- monoclinic RuBe₂H₆ (C2/m, monoclinic): r²SCAN mean atomic volume 9 Å³/atom
- orthorhombic K₃TlNbO₃F₃ (Aem2, orthorhombic): r²SCAN+rVV10 mean atomic volume 17 Å³/atom
- monoclinic KBa₇Cu₄(AsO₄)₇(SO₄) (Pm, monoclinic): r²SCAN+U mean atomic volume 17 Å³/atom
- orthorhombic Zr₂TiGe₆ (Cmcm, orthorhombic): r²SCAN mean atomic volume 18 Å³/atom
- cubic Mn₃TiN₄ (Pm3̄m, cubic): r²SCAN mean atomic volume 9 Å³/atom
- monoclinic TaWCN (Cm, monoclinic): r²SCAN mean atomic volume 11 Å³/atom
- CaLa2Y2W2O12 (C2/m): r²SCAN mean atomic volume 14 Å³/atom
- orthorhombic TaPd₁₀Cu₄ (Immm, orthorhombic): r²SCAN mean atomic volume 14 Å³/atom